DFT results

LAK on r²SCAN+rVV10 geometries gives 2H-MoS$_{2}$ (P63/mmc) with 6.25% of the S atoms replaced by O (2.3×10²¹ cm⁻³) (bulk layered crystal, periodic array of neutral dopants, at the undoped r2SCAN+rVV10 lattice, no spin-orbit coupling) (remark: not checked against measurements) an E$_{c}$(K) − E$_{CBM}$ in the undoped host of 0.039 eV and a change on doping in the energy of the conduction valley at K relative to the band edge of -0.195 eV.